Computed values

[r2SCAN+rVV10] C8H6Br4 [P-1]: mean Bader basin volume (C) = 9.4 Å³, mean Bader basin volume (H) = 5.8 Å³, mean Bader basin volume (Br) = 36.7 Å³
[r2SCAN meta-GGA] cubic AgRh5Se8 [F-43m]: mean Bader basin volume (Ag) = 22.1 Å³, mean Bader basin volume (Rh) = 16.8 Å³, mean Bader basin volume (Se) = 22.5 Å³
[r2SCAN meta-GGA] orthorhombic CoNi5Ir6 [Immm]: mean Bader basin volume (Co) = 9.3 Å³, mean Bader basin volume (Ni) = 9.5 Å³, mean Bader basin volume (Ir) = 15.5 Å³
[r2SCAN+rVV10] cubic Li6PbI8 [Fm-3m]: mean Bader basin volume (Li) = 4.4 Å³, mean Bader basin volume (Pb) = 25.0 Å³, mean Bader basin volume (I) = 49.4 Å³
[r2SCAN+rVV10] C15H7NO3S [P-1]: mean Bader basin volume (C) = 10.7 Å³, mean Bader basin volume (H) = 5.9 Å³, mean Bader basin volume (O) = 17.2 Å³, mean Bader basin volume (N) = 7.5 Å³, mean Bader basin volume (S) = 22.0 Å³
[r2SCAN meta-GGA] monoclinic Tm5S7 [C2/m]: mean Bader basin volume (Tm) = 14.5 Å³, mean Bader basin volume (S) = 26.9 Å³
[r2SCAN+rVV10] triclinic C6H5BKN3 [P-1]: mean Bader basin volume (K) = 20.7 Å³, mean Bader basin volume (B) = 2.2 Å³, mean Bader basin volume (C) = 12.1 Å³, mean Bader basin volume (N) = 23.4 Å³, mean Bader basin volume (H) = 7.4 Å³
[r2SCAN+rVV10] cubic Rb4CaCd3Cl12 [Im-3m]: mean Bader basin volume (Rb) = 30.1 Å³, mean Bader basin volume (Ca) = 12.3 Å³, mean Bader basin volume (Cd) = 15.1 Å³, mean Bader basin volume (Cl) = 32.4 Å³
[r2SCAN+rVV10] monoclinic SrAgSbTe3 [P21/m]: mean Bader basin volume (Ag) = 21.1 Å³, mean Bader basin volume (Sr) = 20.7 Å³, mean Bader basin volume (Sb) = 24.5 Å³, mean Bader basin volume (Te) = 40.7 Å³
[r2SCAN+rVV10] monoclinic C10H18Cl2N2O4Zn [C2/c]: mean Bader basin volume (N) = 10.1 Å³, mean Bader basin volume (H) = 5.6 Å³, mean Bader basin volume (Zn) = 11.5 Å³, mean Bader basin volume (C) = 7.6 Å³, mean Bader basin volume (O) = 17.1 Å³, mean Bader basin volume (Cl) = 32.6 Å³
[r2SCAN meta-GGA] orthorhombic Sc6Ni2Pt [Immm]: mean Bader basin volume (Sc) = 14.4 Å³, mean Bader basin volume (Ni) = 23.8 Å³, mean Bader basin volume (Pt) = 37.4 Å³
[r2SCAN+rVV10] monoclinic Y6SbAs2Se3 [C2/m]: mean Bader basin volume (Y) = 16.0 Å³, mean Bader basin volume (Sb) = 38.4 Å³, mean Bader basin volume (As) = 33.4 Å³, mean Bader basin volume (Se) = 32.7 Å³